Computed values

Calculations on V_O+H near the a-Al2O3/ZnO(11-20) interface (at a depth of 0.5 Å in amorphous Al2O3 from interface 1) with HSE06 (remark: one site in one model; shallow levels aren't counted; the passivant doesn't stay bonded at the defect; its depth differs with its charge) yield a defect charge q stable over the whole ZnO bandgap of 3 e.